Calculated properties

Formula & Symmetry & Case & Method & Remark & Result \\
\hline
dissociative ionization of gaseous YI$_2$(OH) into YI(OH) + I⁺ + 2 e⁻ by electron impact & - & - & CCSD(T)//ωB97X-D3(BJ) & not checked against measurements; includes a large, rough spin-orbit shift & thermodynamic threshold (T = 0 K) 14.14 eV \\
free pair of neutral ruthenium and rhenium atoms & - & lowest-lying state found, central collision (b = 0), energy in the centre-of-mass frame & scalar-relativistic PBE0 & not checked against measurements & apsis of the collision at 300 eV 0.946 angstrom; apsis of the collision at 1000 eV 0.721 angstrom; apsis of the collision at 3000 eV 0.530 angstrom \\
densified amorphous SiO2 & - & one He atom, at one cell's bottleneck, in a ring of 8 Si and 8 O atoms, centred 1.93 Å from the nearest atom of the undisturbed glass, closest contact He to O 2.23 Å, at the transition state & r2SCAN+rVV10 & the glass is a bond-switching model & harmonic vibrational frequency of the guest's highest mode with the glass atoms frozen 560 1/cm; 2nd highest harmonic frequency from the guest-only partial Hessian 220 1/cm \\
amorphous Al$_2$O$_3$ surface at a coverage of 7.2 OH per nm² & - & O atom (in a molecule with no bond to the surface; bonded to H and C; donating an H bond to O) of intact adsorbed CF3COOH, at a coverage of 0.90/nm² & HSE06 ΔSCF on r2SCAN+rVV10 geometries & its lab check passed, but had no case like this; one small patch, and a learned potential made the glass; the surface is metastable, as it has a lower form; at best metastable, as a reacted form is lower & O 1s core-electron binding energy (CEBE) from the adsorbate-free substrate's vacuum level on a scale anchored to one measured line 538.51 eV; O 1s chemical shift referenced to the substrate's own O 1s line 2.52 eV \\
titanium disilicide & Fddd, no. 70 & vacancy-assisted Mo migration, replacing titanium, with a titanium-site vacancy as its partner, axes labelled in order of increasing length a, b, c & r2SCAN & not checked against measurements & vacancy–solute binding energy, positive for attraction 0.13 eV \\
a-InGaZnO (In:Ga:Zn = 2:1:2) & - & Ga atom (neighbours O at 1.86, 1.89 and 1.90 Å; H at 1.60 Å; nearest metal Ga at 2.99 Å; 1.6 Å from the defect) at interstitial H (charge -1; as H on metal; nearest metals Ga at 1.6 Å, Ga at 2.1 Å, Zn at 2.9 Å, Ga at 3.2 Å and Ga at 3.2 Å) & HSE06 on r2SCAN geometries & such values missed their lab check; a learned potential made the glass; usually not the lowest form at this charge & C_Q(⁷¹Ga) -10.6 MHz; EFG tensor asymmetry 0.53 \\
a-InGaZnO (In:Ga:Zn = 1:3:2) with one O atom replaced by N & - & site: O, original bonds: O–Ga 1.84 Å, O–Ga 1.85 Å, O–Zn 1.99 Å & HISS & a learned potential made the glass; not checked against measurements, and a related check on crystals missed; a single hole may be bound too weakly; one site in one model & effective Hubbard correlation energy U of the defect 0.68 eV \\
a shorted capacitor of tetragonal (P4mm) KNbO3 (001) between Pd(001) electrodes & - & 17 cation planes thick, ending in KO, fcc Pd strained to fit the film, abrupt single-domain model & r2SCAN+rVV10 & not checked against measurements & lower principal epitaxial strain of the electrode on the film (tensile positive) 1.8 %; upper principal value of the electrode's lattice-mismatch strain when fitted to the film (positive if stretched) 1.8 % \\
hydroxylated monoclinic HfO$_2$ (-111) facet with 2.3 terminal OH and 2.3 μ-OH groups per nm² & - & C atom (in C6H15HfN2; bonded to 2 H, N and C) of the adsorbed product of the step O-Hf(NEtMe)3* → O-Hf(NEtMe)(NMeCHMe)* + HNEtMe (earlier: Hf(NEtMe)4 binds at O-H and loses NEtMe as HNEtMe), at a coverage of 0.76/nm² & HSE06 ΔSCF on r2SCAN+rVV10 geometries & its lab check passed, but had no case like this; the product may have lower forms & C 1s core-electron binding energy (CEBE) from the adsorbate-free substrate's vacuum level on a scale anchored to one measured line 290.80 eV \\
hydrogen-terminated silicon (111) with one Si-H bond per top-layer atom & - & etch step (*Si)GeHCl2 + HF(g) → *SiH + GeHCl2F(g) (HF breaking the last Ge-Si back bond), supercell cross-section 1.15 nm² & HSE06-D3(BJ)//r2SCAN+rVV10 & r2SCAN+rVV10 missed its lab check on barriers & E(TS) − E(adsorbed reactants) 2.23 eV; relative TS energy (separated reactants = 0) 1.98 eV; reverse barrier from the adsorbed products 1.96 eV \\
a-InGaZnO (In:Ga:Zn = 1:1:4) & - & O atom (neighbours Zn at 1.95 Å (which has 4 O), Zn at 1.97 Å (3 O), Zn at 2.00 Å (4 O), In at 2.30 Å (5 O); 1.88 Å from the defect) at an O vacancy (charge +2; the missing O was bonded to 1 In and 3 Zn; nearest metals In at 2.0 Å, Zn at 2.4 Å, Zn at 2.4 Å, Zn at 2.5 Å and Zn at 3.1 Å) & r2SCAN with a full core hole & such values missed their lab check; a learned potential made the glass & change in oxygen K-edge X-ray absorption onset energy from that of the same atom without the defect -0.27 eV; O K-edge XAS centroid shift vs. the same atom in the defect-free structure 0.00 eV \\
C2 adsorbed on the Ni(111) surface & - & - & optB88-vdW//rev-vdW-DF2 & the same calculation in rev-vdW-DF2 missed its lab check & formation energy relative to CH$_4$(g) and H$_2$(g) 3.64 eV \\